Simulation summary

## TbRuAsO (P4/nmm), hole transport
r2SCAN + SOC results
remark: The undoped crystal's own electrons and holes change the coefficient by 10 μV/K or more up to 10²¹ per cm³ at 300 K, up to 10²¹ at 600 K and up to 10²¹ at 900 K, and the second set's often at heavier doping and lower temperature too. Those values hang on the overlap, and on giving electrons and holes the same relaxation time. r2SCAN can close a real gap. In the DFT code and without spin-orbit coupling, HSE06 gives these bands no gap
Seebeck coefficient at 900 K (doping 1e+18 per cm³): 10 μV/K
Seebeck coefficient at 900 K (doping 1e+19 per cm³): 10 μV/K
Seebeck coefficient at 900 K (doping 1e+20 per cm³): 10 μV/K
Seebeck coefficient at 900 K (doping 1e+21 per cm³): 7 μV/K